B2CSe (R3m), sheet, 2 layers by rev-vdW-DF2 (remark: doubtful) => EA 3.6 eV
Li9Bi2Sb (Immm), (001) surface, 14.0 Å film by HSE06@PBE => calculated direct band gap 1.329 eV
TiVMnCo (P4mm), (110) surface, 8.2 Å film by PBEsol => work function Φ 4.6 eV
orthorhombic nickel germanide (001), thickness t = 5.8 Å by PBEsol (remark: doubtful: it includes the strain energy of another functional's geometry) => E$_{surf}$ 1.7 J/m^2